Within PET-OMat-S (machine-learned potential), Au5Sn4 (I4/m, tetragonal) (remark: without LO-TO splitting) is found to have a top optical phonon of 150 cm⁻¹.
La5NS4 (R-3m, rhombohedral) was studied in SevenNet-0 (machine-learned potential) (remark: without LO-TO splitting), where its top optical phonon equals 284 cm⁻¹.
Ir2Co4Pt (Imm2, orthorhombic) was studied in DFT-PBEsol (remark: without LO-TO splitting), where its top optical phonon equals 247 cm⁻¹.
Ni6SiS2 (I4mm, tetragonal) was studied in DFT-PBEsol (remark: without LO-TO splitting), where its top optical phonon equals 462 cm⁻¹.
MoAl2 (Cmcm, orthorhombic) was studied in DFT-PBEsol (remark: without LO-TO splitting), where its top optical phonon equals 424 cm⁻¹.
Within DFT-PBEsol, RuCuAl3 (I4mm, tetragonal) (remark: without LO-TO splitting) is found to have a top optical phonon of 431 cm⁻¹.
Within PET-OMat-S (machine-learned potential), BaAlSnH (P3m1) (remark: without LO-TO splitting) is found to have a top optical phonon of 1292 cm⁻¹.
Ba7Sb4O (C2/m) was studied in SevenNet-l3i5 (machine-learned potential) (remark: without LO-TO splitting), where its top optical phonon equals 306 cm⁻¹.